Computed values

Q: What does MS0 give for Fr₃KBr₄ [No. 65] (remark: doubtful)?
A: The harmonic mean of the directional hole effective masses is 1.473 m_0.

Task: estimate the GGA-PBEsol result for a neutral Mo-on-Ta antisite defect (site 2 of 8) in Ta₁₁Mo₅ [No. 6] (32-atom supercell, Ta-rich conditions).
Answer: energy of formation -0.12 eV

Task: estimate the r²SCAN result for a neutral Y vacancy (6-fold site) in Y8GeAs3Te3 [R-3m] (30-atom cell).
Answer: avg. 1NN radial relaxation around the defect (+ outward, − inward) -0.012 Å and maximum atomic displacement in the host lattice 0.109 Å

Task: estimate the HSE result for NbIr₃(311) [No. 221] (5.9 Å thick layer).
Answer: vacuum work function 4.51 eV

Task: estimate the HSE result for the (11-20) surface of La2SbSe [R-3m] (4.4 Å film) (remark: doubtful).
Answer: density of states N(E) averaged over approximately EF ± 0.2 eV 0.582 states/eV per atom

Q: What does TM give for a neutral interstitial O atom in VTiTaC₃ [No. 156] (24-atom supercell, referenced to the pure elements) (remark: doubtful: it includes the strain energy of another functional's geometry)?
A: The energy of formation is 2.69 eV.

Q: What does GGA-PBEsol give for Ca substituting for Ba in BaGa3Al4 [P4/mmm] (1 in 4)?
A: The density of states N(E) averaged over approximately EF ± 0.4 eV is 0.273 states/eV per atom.

Task: estimate the r²SCAN result for a neutral Ir interstitial in BaPtIrGe2 [I-4m2] (25-atom cell, from the pure elements) (remark: doubtful: it includes the strain energy of another functional's geometry).
Answer: energy of formation 1.92 eV

Q: What does PET-OMat-S (machine-learned potential) give for ordered ZrIn₀.₅Al₀.₅ [No. 139]?
A: The elastic stiffness constant C44 is 83.10 GPa, the Poisson's ratio (Hill) is 0.293, the longitudinal sound speed in the polycrystalline material is 4.928 km s⁻¹, the transverse sound velocity vt of the polycrystalline aggregate is 2.666 km s⁻¹ and the Debye temperature ΘD from the average sound velocity is 322.2 K.

Task: estimate the HSE result for a neutral interstitial Li atom in ordered WS₀.₅Se₁.₅ [No. 44] (24-atom simulation cell) (remark: doubtful: the cells may differ in a second way, such as a distortion that only some of them made, so their differences needn't come from the stated change).
Answer: calculated maximum gap around the Fermi energy 1.243 eV

Task: estimate the r²SCAN result for BaCuSb(112̄0) [No. 194] (9.1 Å thick layer).
Answer: E_surf 0.68 J/m²

Task: estimate the rev-vdW-DF2 result for CaPd₂Sn [No. 194].
Answer: density of states N(E) averaged over approximately EF ± 0.4 eV 0.508 states/eV per atom